First-principles data

formula & symmetry & system & functional & remark & result & experimental value \\
\hline
tetragonal MnFePt6 & No. 123 & - & PBEsol & - & maximum spin magnetic moment on a single atom 3.726 μ_B & - \\
tetragonal Sr2TiRuO6 & No. 123 & at p = 4.5 GPa & HSE06 & - & maximum spin magnetic moment on a single atom 1.432 μ_B & - \\
triclinic V4Cr2Co3O18 & No. 2 & - & r2SCAN & - & maximum spin magnetic moment on a single atom 2.850 μ_B & - \\
pyrophanite (MnTiO3) & - & -4.5% (0001) biaxial strain & rSCAN & - & maximum spin magnetic moment on a single atom 3.936 μ_B & unstrained MnTiO3 (trigonal, R-3): ordered moment = 4.55 μB (for Mn, 4.2 K) \\
trigonal Ba3CoSi2O8 & No. 164 & - & PBE+U & - & maximum spin magnetic moment on a single atom 2.760 μ_B & - \\
rhombohedral InAsNi2O6 & No. 146 & - & PBEsol & - & maximum spin magnetic moment on a single atom 1.381 μ_B & - \\
tetragonal BaCoNiAs2 & No. 119 & - & PW91 & doubtful & maximum spin magnetic moment on a single atom 0.701 μ_B & - \\
Ti2NbVO8 & Pmmm & - & HSE06 & - & maximum spin magnetic moment on a single atom 1.254 μ_B & - \\
orthorhombic K2MgVF7 & No. 74 & - & r2SCAN & - & maximum spin magnetic moment on a single atom 1.860 μ_B & - \\
MnPS3 & - & nanosheet, with the lattice vectors of MnPSe3 & HSE06 & - & maximum spin magnetic moment on a single atom 4.500 μ_B & - \\
cubic RuCu2 & No. 225 & - & r2SCAN & - & maximum spin magnetic moment on a single atom 1.632 μ_B & - \\
LaFe3B4O12 & R32 & - & r2SCAN & not the ground state & maximum spin magnetic moment on a single atom 4.191 μ_B & - \\
trigonal Mg2V2Nb2O9 & No. 165 & - & r2SCAN & - & maximum spin magnetic moment on a single atom 2.450 μ_B & - \\
triclinic Li3Cr3FeO8 & No. 2 & - & r2SCAN & - & maximum spin magnetic moment on a single atom 4.070 μ_B & - \\
rhombohedral Ca6V3FeO12 & No. 155 & - & r2SCAN & - & maximum spin magnetic moment on a single atom 3.620 μ_B & - \\
CrI3 & - & nanosheet, biaxially strained in plane by +3% & PBEsol & - & maximum spin magnetic moment on a single atom 2.957 μ_B; strain energy E_s 8.715 meV atom⁻¹; average in-plane stress σ_2D (+ tensile, − compressive) 0.904 N/m & - \\